Relaxed structures from a DFT study of the reaction Si-N-H* + AlCl3 → Si-N-AlCl2* + HCl (next cycle's ligand exchange; following N-H* + SiCl4 → N-SiCl3* + HCl and then N-SiCl3* + NH3 → N-SiCl2(NH2)* + HCl and then N-SiCl2(NH2)* + NH3 → N-SiCl(NH2)2* + HCl and then N-SiCl(NH2)2* + NH3 → N-Si(NH2)3* + HCl; the grafted Si is bonded to one NH of the surface) on β-Si3N4(0001) with 6.0 NH2 and 6.0 NH per nm²

They can include metastable forms, forms that only their symmetry keeps from distorting, and reference structures, such as a clean host or a free molecule. Many lattices were held, and may come from another functional. Learned potentials proposed many of the starting structures, and made any amorphous part.

A slab (1 Al, 2 Cl, 49 H, 72 N and 46 Si atoms), relaxed in r2SCAN+rVV10 with the first 60 atoms held:
170
Lattice="13.1581 0 0 -6.5791 11.3953 0 0 0 27.5" pbc="T T F"
H 10.907 0.976 6
H 6.859 1.361 6
H 1.971 1.461 6
H 4.328 4.775 6
H 0.28 5.159 6
H 8.55 5.26 6
H -2.251 8.573 6
H 6.859 8.958 6
H 1.971 9.058 6
H 4.546 1.866 6.36
H -0.657 2.727 6.36
H 9.268 3.005 6.359
H -2.033 5.664 6.36
H 5.922 6.525 6.36
H 2.69 6.803 6.359
H 4.546 9.463 6.36
H -0.657 10.323 6.36
H -3.89 10.602 6.359
N 8.772 0 7.197
Si 10.487 0.212 7.197
Si 7.731 1.378 7.197
Si 1.52 2.207 7.197
N -0.203 2.392 7.197
N 4.609 2.426 7.197
N 8.752 2.779 7.197
N 2.193 3.798 7.197
Si 3.908 4.011 7.197
Si 1.152 5.177 7.197
Si 8.099 6.006 7.197
N -1.97 6.225 7.197
N 6.376 6.19 7.197
N 2.173 6.577 7.197
N -4.386 7.597 7.197
Si -2.672 7.809 7.197
Si 7.731 8.975 7.197
Si 1.52 9.804 7.197
N -0.203 9.989 7.197
N 4.609 10.023 7.197
N -4.406 10.375 7.197
N 4.386 0 8.649
N 10.985 1.02 8.649
N 1.97 1.372 8.649
N 6.782 1.406 8.649
Si 5.059 1.591 8.649
Si -1.152 2.42 8.649
Si 9.251 3.586 8.649
N -2.193 3.798 8.649
N 4.406 4.818 8.649
N 0.203 5.205 8.649
N 8.549 5.171 8.649
Si -1.52 5.39 8.649
Si 5.427 6.218 8.649
Si 2.672 7.384 8.649
N 4.386 7.597 8.649
N -2.173 8.617 8.649
N 1.97 8.969 8.649
N 6.782 9.003 8.649
Si 5.059 9.188 8.649
Si -1.152 10.017 8.649
Si -3.908 11.183 8.649
Si 10.489 0.198 10.09
Si 7.736 1.384 10.1
Si 1.508 2.209 10.102
N -0.218 2.39 10.093
N 4.618 2.415 10.094
N 8.763 2.786 10.1
N 2.194 3.799 10.128
Si 3.914 3.999 10.102
Si 1.163 5.19 10.1
Si 8.086 6.008 10.103
N -1.962 6.212 10.093
N 6.36 6.19 10.096
N 2.184 6.593 10.097
N -4.386 7.597 10.125
Si -2.666 7.798 10.1
Si 7.738 8.986 10.103
Si 1.503 9.8 10.107
N -0.22 9.99 10.09
N 4.621 10.01 10.104
N -4.403 10.39 10.093
N 2.194 11.39 10.122
N 10.979 1.012 11.544
N 6.792 1.402 11.548
Si -1.16 2.415 11.549
N -2.167 8.601 11.549
Si -1.172 10.014 11.546
N 4.377 0.006 11.635
N 1.945 1.376 11.556
Si 5.075 1.588 11.555
Si 9.246 3.606 11.555
N -2.191 3.801 11.649
N 4.407 4.802 11.556
N 0.218 5.212 11.552
N 8.542 5.183 11.558
Si -1.499 5.388 11.551
Si 5.415 6.205 11.558
Si 2.666 7.405 11.561
N 1.943 8.974 11.567
N 6.801 9.01 11.562
Si 5.085 9.185 11.568
Si -3.916 11.2 11.553
N 4.388 7.602 11.662
N -0.164 2.42 12.943
N 4.577 2.457 12.941
N 8.734 2.725 12.93
N 6.424 6.203 12.938
N -2.002 6.256 12.933
N 2.179 6.511 12.935
N -0.178 10.034 12.922
N -4.406 10.327 12.935
Si 10.434 0.202 12.961
Si 7.704 1.362 13.023
Si 1.539 2.2 13.025
Si 3.897 4.023 13.02
Si 1.146 5.152 13.016
Si 8.118 6.016 13.02
Si -2.667 7.83 13.017
Si 7.737 8.959 13.024
Si 1.505 9.801 13.041
N 4.598 10.074 12.958
N 2.178 11.391 13.139
N 2.193 3.79 13.173
N -4.368 7.596 13.163
H 4.184 1.824 13.639
H -0.459 3.149 13.599
H -2.351 5.615 13.642
H 2.938 6.453 13.617
H 6.092 6.883 13.623
H -3.659 10.308 13.63
H -0.531 10.68 13.628
H 4.329 9.467 13.733
H 9.01 3.178 13.794
H 10.677 2.055 14.297
H 1.648 7.952 14.339
N 10.976 1.084 14.435
H 11.999 1.149 14.39
N 6.756 1.285 14.449
N 2.084 1.372 14.434
N 4.325 4.937 14.426
N 0.142 5.075 14.419
N -2.228 8.718 14.426
N 6.778 8.841 14.445
N 8.629 5.19 14.454
N 1.884 8.936 14.461
H 1.754 0.426 14.579
H 5.307 5.121 14.578
H -0.487 5.851 14.579
H -1.251 8.927 14.583
H 6.109 2.031 14.659
H 6.105 9.543 14.717
H 8.064 4.447 14.845
H 8.946 5.785 15.207
H 7.276 0.98 15.265
H 1.994 1.907 15.29
H 3.872 4.631 15.278
H 0.639 4.843 15.27
H -2.704 8.464 15.281
H 7.278 8.503 15.256
H 4.465 7.959 15.692
N 4.17 8.864 16.035
Si 2.497 9.274 16.031
Al 10.392 0.75 16.27
N 2.505 10.925 16.463
Cl 9.616 2.699 16.784
H 4.754 9.163 16.805
H 0.565 8.212 16.942
N 1.569 8.236 17.047
H 1.727 11.216 17.042
Cl 12.286 0.355 17.212
H 1.819 8.138 18.02

A slab (1 Al, 2 Cl, 49 H, 72 N and 46 Si atoms), relaxed in r2SCAN+rVV10 with the first 60 atoms held:
170
Lattice="13.1581 0 0 -6.5791 11.3953 0 0 0 27.5" pbc="T T F"
H 10.907 0.976 6
H 6.859 1.361 6
H 1.971 1.461 6
H 4.328 4.775 6
H 0.28 5.159 6
H 8.55 5.26 6
H -2.251 8.573 6
H 6.859 8.958 6
H 1.971 9.058 6
H 4.546 1.866 6.36
H -0.657 2.727 6.36
H 9.268 3.005 6.359
H -2.033 5.664 6.36
H 5.922 6.525 6.36
H 2.69 6.803 6.359
H 4.546 9.463 6.36
H -0.657 10.323 6.36
H -3.89 10.602 6.359
N 8.772 0 7.197
Si 10.487 0.212 7.197
Si 7.731 1.378 7.197
Si 1.52 2.207 7.197
N -0.203 2.392 7.197
N 4.609 2.426 7.197
N 8.752 2.779 7.197
N 2.193 3.798 7.197
Si 3.908 4.011 7.197
Si 1.152 5.177 7.197
Si 8.099 6.006 7.197
N -1.97 6.225 7.197
N 6.376 6.19 7.197
N 2.173 6.577 7.197
N -4.386 7.597 7.197
Si -2.672 7.809 7.197
Si 7.731 8.975 7.197
Si 1.52 9.804 7.197
N -0.203 9.989 7.197
N 4.609 10.023 7.197
N -4.406 10.375 7.197
N 4.386 0 8.649
N 10.985 1.02 8.649
N 1.97 1.372 8.649
N 6.782 1.406 8.649
Si 5.059 1.591 8.649
Si -1.152 2.42 8.649
Si 9.251 3.586 8.649
N -2.193 3.798 8.649
N 4.406 4.818 8.649
N 0.203 5.205 8.649
N 8.549 5.171 8.649
Si -1.52 5.39 8.649
Si 5.427 6.218 8.649
Si 2.672 7.384 8.649
N 4.386 7.597 8.649
N -2.173 8.617 8.649
N 1.97 8.969 8.649
N 6.782 9.003 8.649
Si 5.059 9.188 8.649
Si -1.152 10.017 8.649
Si -3.908 11.183 8.649
Si 10.49 0.198 10.091
Si 7.735 1.384 10.103
Si 1.509 2.208 10.101
N -0.218 2.392 10.092
N 4.619 2.413 10.095
N 8.762 2.787 10.1
N 2.194 3.798 10.126
Si 3.916 3.998 10.102
Si 1.162 5.189 10.099
Si 8.086 6.008 10.104
N -1.964 6.214 10.093
N 6.36 6.191 10.097
N 2.183 6.591 10.094
N -4.388 7.598 10.129
Si -2.667 7.8 10.101
Si 7.737 8.987 10.104
Si 1.502 9.801 10.105
N -0.221 9.987 10.092
N 4.622 10.012 10.1
N -4.402 10.388 10.093
N 2.194 11.391 10.127
N 10.982 1.013 11.543
Si -1.162 2.419 11.545
N 4.38 0.002 11.641
N 1.945 1.371 11.552
N 6.795 1.396 11.552
Si 5.079 1.584 11.557
Si 9.242 3.605 11.557
N -2.193 3.804 11.646
N 4.409 4.804 11.555
N 0.215 5.213 11.55
N 8.538 5.184 11.563
Si -1.502 5.391 11.55
Si 5.414 6.208 11.557
Si 2.667 7.405 11.556
N -2.17 8.6 11.553
N 1.946 8.974 11.56
N 6.797 9.013 11.562
Si 5.08 9.187 11.564
Si -1.168 10.01 11.553
Si -3.914 11.196 11.555
N 4.387 7.603 11.656
N -0.159 2.432 12.94
N 4.571 2.456 12.935
N 8.727 2.728 12.931
N 6.416 6.21 12.943
N -2.011 6.257 12.932
N 2.185 6.505 12.927
N -0.17 10.024 12.93
N -4.408 10.321 12.937
Si 10.434 0.211 12.968
Si 7.698 1.364 13.04
Si 1.547 2.199 13.019
Si 3.896 4.021 13.016
Si 1.148 5.153 13.011
Si 8.109 6.015 13.024
Si -2.677 7.83 13.021
Si 7.725 8.959 13.029
Si 1.518 9.796 13.036
N 4.579 10.071 12.951
N 2.191 3.791 13.164
N -4.379 7.596 13.177
N 2.179 11.394 13.172
H 4.177 1.825 13.635
H -0.441 3.188 13.573
H 2.948 6.442 13.604
H 6.081 6.892 13.626
H -3.665 10.305 13.636
H -0.518 10.683 13.627
H -2.329 5.616 13.654
H 4.222 9.455 13.681
H 8.972 3.212 13.788
H 12.005 1.371 14.169
H 1.719 7.931 14.306
N 11.025 1.12 14.395
N 6.747 1.295 14.45
N 2.101 1.372 14.424
H 10.541 2.021 14.385
N 4.313 4.926 14.433
N 0.144 5.079 14.415
N -2.229 8.716 14.43
N 1.966 8.911 14.422
N 6.731 8.866 14.438
N 8.603 5.17 14.463
H 1.752 0.433 14.566
H 5.291 5.148 14.566
H -0.454 5.873 14.6
H -1.244 8.896 14.578
H 6.097 9.629 14.636
H 6.071 2.005 14.676
H 7.973 4.472 14.841
H 8.897 5.776 15.218
H 7.144 0.818 15.257
H 1.962 1.902 15.277
H 3.909 4.55 15.282
H 0.634 4.811 15.26
H -2.688 8.432 15.286
H 7.241 8.616 15.276
Si 2.273 9.355 16.057
Al 10.888 0.477 16.218
N 3.762 10.163 16.288
H 2.719 7.056 16.472
H 4.481 9.537 16.635
H 0.106 10.162 16.641
N 1.071 10.461 16.601
Cl -0.25 0.614 16.939
N 2.187 7.826 16.859
Cl 9.583 1.967 17.057
H 1.291 11.06 17.386
H 2.254 7.808 17.867
